{"formula": "TiN", "sg": "Fm-3m", "case": "Y migration by the vacancy mechanism, on Ti's site, paired with a vacancy of Ti", "xc": "r2SCAN", "Bader charge of Y (at the transition state) [e]": 1.91, "magnetic moment of Y (at the transition state) [μB]": 0, "relaxation volume (at the transition state) [Å³]": 10.3, "shortest Y-N distance (at the transition state) [Å]": 2.03}